{"compound": "2H-MoS2 (P63/mmc) with Zr on 12.5% of the Mo sites (2.3×10²¹ cm⁻³)", "system": "bulk layered crystal, periodic array of neutral dopants, at the undoped r2SCAN+rVV10 lattice, no spin-orbit coupling", "method": "r²SCAN on r²SCAN+rVV10 geometries", "remark": "the same calculation in HSE06 missed its lab check", "calculated ΔE_g on doping (host-like band edges) [eV]": -0.206}
{"compound": "2H-MoS2 (P63/mmc) with Br on 2.08% of the S sites (7.7×10²⁰ cm⁻³)", "system": "bulk layered crystal, periodic array of neutral dopants, at the undoped r2SCAN+rVV10 lattice, site symmetry 3m, no spin-orbit coupling", "method": "HSE06 on r²SCAN+rVV10 geometries", "remark": "not checked against measurements; another form is close in energy, and other methods may prefer it; its carriers are neither clearly free nor bound", "calculated ΔE_g on doping (host-like band edges) [eV]": -0.017}
{"compound": "InAlP2 in space group P-4m2 doped to 6.8×10²⁰ cm⁻³ with C on the P sublattice (3.12% of sites)", "system": "neutral dopants arranged periodically in an ordered alloy, fixed undoped r2SCAN cell, without spin-orbit interaction", "method": "r2SCAN", "remark": "the same calculation in HSE06 missed its lab check", "calculated ΔE_g on doping (host-like band edges) [eV]": -0.005}
{"compound": "Zn2SnO4 (P4122) with Hf on 3.12% of the Zn sites (7.7×10²⁰ cm⁻³)", "system": "periodic array of neutral dopants, site beside 6 O, at the undoped r2SCAN lattice, no spin-orbit coupling", "method": "TASK on r²SCAN geometries", "remark": "the same calculation in HSE06 missed its lab check", "calculated ΔE_g on doping (host-like band edges) [eV]": -0.084}
{"compound": "MgZnO2:Sb (Pmc2₁, No. 26) with Sb substituting for 3.12% of the Zn (6.6×10²⁰ cm⁻³)", "system": "chemically ordered alloy, neutral supercell dopants, host r2SCAN lattice constants, m site symmetry, SOC neglected", "method": "r2SCAN", "remark": "the same calculation in HSE06 missed its lab check; another form is close in energy, and other methods may prefer it", "calculated ΔE_g on doping (host-like band edges) [eV]": 0.241}
{"compound": "fluorine-doped rutile GeO2 (P42/mnm), 3.12% O-site substitution, 2.2×10²¹ cm⁻³", "system": "neutral dopants arranged periodically, fixed undoped r2SCAN cell, without spin-orbit interaction", "method": "r2SCAN", "remark": "the same calculation in HSE06 missed its lab check", "calculated ΔE_g on doping (host-like band edges) [eV]": -0.087}
{"compound": "F-43m CdTe host with arsenic incorporated at 6.25% of the tellurium lattice positions (9.0×10²⁰ cm⁻³)", "system": "ordered doping with neutral centers, lattice parameters constrained to undoped r2SCAN+rVV10 values, excluding spin-orbit coupling", "method": "r2SCAN", "remark": "the same calculation in HSE06 missed its lab check", "calculated ΔE_g on doping (host-like band edges) [eV]": -0.095}
{"compound": "γ-InSe (R3m) with Br on 2% of the Se sites (3.4×10²⁰ cm⁻³)", "system": "bulk layered crystal, periodic array of neutral dopants, site beside 3 In (in its layer's upper half, along z), at the undoped r2SCAN+rVV10 lattice, site symmetry 3m, no spin-orbit coupling", "method": "LAK on r²SCAN+rVV10 geometries", "remark": "the same calculation in HSE06 missed its lab check; another form is close in energy, and other methods may prefer it", "calculated ΔE_g on doping (host-like band edges) [eV]": -0.016}
{"compound": "3C-SiC (F-43m) with Se on 1.56% of the C sites (7.6×10²⁰ cm⁻³)", "system": "periodic array of neutral dopants, at the undoped r2SCAN lattice, no spin-orbit coupling", "method": "LAK on r²SCAN geometries", "remark": "the same calculation in HSE06 missed its lab check", "calculated ΔE_g on doping (host-like band edges) [eV]": -0.129}
{"compound": "rutile GeO2 (P42/mnm) containing 7.5×10²⁰ cm⁻³ substitutional Sb on Ge sites (2.08% site fraction)", "system": "neutral dopants arranged periodically, fixed undoped r2SCAN cell, without spin-orbit interaction", "method": "r2SCAN", "remark": "the same calculation in HSE06 missed its lab check", "calculated ΔE_g on doping (host-like band edges) [eV]": -0.033}
{"compound": "Nb-doped α-Ga2O3 (R-3c) with 3.12% of the Ga sites substituted (1.3×10²¹ cm⁻³)", "system": "neutral dopants arranged periodically, fixed undoped r2SCAN cell, without spin-orbit interaction", "method": "LAK on r²SCAN geometries", "remark": "the same calculation in HSE06 missed its lab check", "calculated ΔE_g on doping (host-like band edges) [eV]": 0.140}
{"compound": "hexagonal SiC (4H, P6₃mc) with 1.3×10²¹ S atoms/cm³ occupying 2.78% of the Si positions", "system": "periodic array of neutral dopants, hexagonal site beside 4 C, at the undoped r2SCAN lattice, site symmetry m, no SOC", "method": "HSE06 on r²SCAN geometries", "remark": "not checked against measurements; another form is close in energy, and other methods may prefer it; other states lie between the host-like edges", "calculated ΔE_g on doping (host-like band edges) [eV]": -0.024, "calculated lowest unoccupied minus highest occupied band energy in the doped supercell over the k-point set [eV]": 1.522}